Computed values

- Ta2C in Pbcn: r2SCAN meta-GGA magnetic moment 0.00 μB/atom
- monoclinic CaNb4O8 in Cm: r²SCAN+rVV10 magnetic moment 0.00 μB/atom
- tetragonal AlRe2 in I4/mmm: DFT (PBEsol) magnetic moment 0.00 μB/atom
- cubic Dy4Ga12Ni in Im-3m: r2SCAN meta-GGA (remark: 4f moments left out) magnetic moment 0.00 μB/atom
- Y5Sn4 in Pnma: r2SCAN meta-GGA magnetic moment 0.00 μB/atom
- monoclinic MoO56Se7Te16 in Cm: HSE06+D3 magnetic moment 0.00 μB/atom
- rhombohedral B6CaHfO18Sr6 in R-3: r2SCAN meta-GGA magnetic moment 0.00 μB/atom
- mullite-type Mn2O5Pr: r²SCAN+U (remark: 4f moments left out) magnetic moment 0.00 μB/atom
- InSbSe3 in Pnma: r²SCAN+rVV10 magnetic moment 0.00 μB/atom
- Nb2MoO8 in P1: r²SCAN+rVV10 magnetic moment 0.00 μB/atom
- tetragonal Ca2P3Pt7Ti in I-4m2: r2SCAN meta-GGA magnetic moment 0.00 μB/atom
- tetragonal Ba2Bi in I4/mmm: r²SCAN+rVV10 magnetic moment 0.00 μB/atom